First-principles data

r2SCAN+U run on NiAsO4·H2O (C2/c) finished: abs(CQ) for H = 0.200 MHz, highest pure quadrupole resonance frequency of hydrogen = 0.154 MHz, principal component of the electric field gradient at the arsenic site = -2.35 ×10²¹ V/m², quadrupole asymmetry parameter for arsenic = 0.10, abs(CQ) for As = 17.7 MHz, highest pure quadrupole resonance frequency of arsenic = 8.84 MHz
DFT (r2SCAN) run on HfTiO4 (I4_1/a) finished: abs(CQ) for Ti = 39.8 MHz, highest pure quadrupole resonance frequency of titanium = 8.54 MHz, principal component of the electric field gradient at the oxygen site = -2.01 ×10²¹ V/m², quadrupole asymmetry parameter for oxygen = 0.50, abs(CQ) for O = 1.24 MHz, highest pure quadrupole resonance frequency of oxygen = 0.357 MHz
DFT (r2SCAN) run on ScPd4Sb (C2/m) finished: abs(CQ) for Sb = 147 MHz, highest pure quadrupole resonance frequency of antimony = 40.6 MHz
DFT (r2SCAN) run on SrNiPN (P4/nmm) finished: abs(CQ) for N = 1.09 MHz, highest pure quadrupole resonance frequency of nitrogen = 0.816 MHz
DFT (r2SCAN) run on Zr2CoCuZn (P21/m) finished: abs(CQ) for Cu = 11.1 MHz, highest pure quadrupole resonance frequency of copper = 5.91 MHz, principal component of the electric field gradient at the zinc site = -4.10 ×10²¹ V/m², quadrupole asymmetry parameter for zinc = 0.67, abs(CQ) for Zn = 12.1 MHz, highest pure quadrupole resonance frequency of zinc = 3.38 MHz
DFT (r2SCAN) run on Ni2Pd8Al (C2/m) finished: abs(CQ) for Al = 2.71 MHz, highest pure quadrupole resonance frequency of aluminum = 0.798 MHz
r2SCAN+rVV10 run on C30H28CuN8O6S2 (P-1) finished: abs(CQ) for S = 34.3 MHz, highest pure quadrupole resonance frequency of sulfur = 17.2 MHz
DFT (r2SCAN) run on La2Ir4Sn3Sb (P-4m2) finished: abs(CQ) for Sb = 127 MHz, highest pure quadrupole resonance frequency of antimony = 38.2 MHz
DFT (r2SCAN) run on TaNb2Ru (P4/mmm) finished: abs(CQ) for Nb = 2.78 MHz, highest pure quadrupole resonance frequency of niobium = 0.464 MHz, principal component of the electric field gradient at the ruthenium site = -6.22 ×10²¹ V/m², quadrupole asymmetry parameter for ruthenium = 0.00, abs(CQ) for Ru = 69.2 MHz, highest pure quadrupole resonance frequency of ruthenium = 20.8 MHz
DFT (r2SCAN) run on BaNi5Ge2 (Immm) finished: abs(CQ) for Ge = 18.0 MHz, highest pure quadrupole resonance frequency of germanium = 2.95 MHz
DFT (r2SCAN) run on Sc4PdAu2Zn (R-3m) finished: abs(CQ) for Zn = 3.22 MHz, highest pure quadrupole resonance frequency of zinc = 0.967 MHz
DFT (r2SCAN) run on LiGa2NbO6 (C2/c) finished: abs(CQ) for Ga = 12.7 MHz, highest pure quadrupole resonance frequency of gallium = 6.36 MHz, principal component of the electric field gradient at the niobium site = -13.6 ×10²¹ V/m², quadrupole asymmetry parameter for niobium = 0.22, abs(CQ) for Nb = 105 MHz, highest pure quadrupole resonance frequency of niobium = 17.5 MHz
r2SCAN+U run on Sr2CrMoO6 (P2_1/c) finished: abs(CQ) for Cr = 11.4 MHz, highest pure quadrupole resonance frequency of chromium = 5.89 MHz, principal component of the electric field gradient at the molybdenum site = 9.39 ×10²¹ V/m², quadrupole asymmetry parameter for molybdenum = 0.06, abs(CQ) for Mo = 5.00 MHz, highest pure quadrupole resonance frequency of molybdenum = 1.50 MHz
r2SCAN+rVV10 run on Ba2CaAl2As4 (C2/m) finished: abs(CQ) for Ca = 3.76 MHz, highest pure quadrupole resonance frequency of calcium = 0.806 MHz, principal component of the electric field gradient at the aluminum site = -1.74 ×10²¹ V/m², quadrupole asymmetry parameter for aluminum = 0.27, abs(CQ) for Al = 6.16 MHz, highest pure quadrupole resonance frequency of aluminum = 1.82 MHz
DFT (r2SCAN) run on Ag2MgScF7 (Imm2) finished: abs(CQ) for Sc = 11.8 MHz, highest pure quadrupole resonance frequency of scandium = 2.43 MHz
r2SCAN+rVV10 run on Cs2Ce2HfSe6 (C2/m) finished: abs(CQ) for Hf = 126 MHz, highest pure quadrupole resonance frequency of hafnium = 25.5 MHz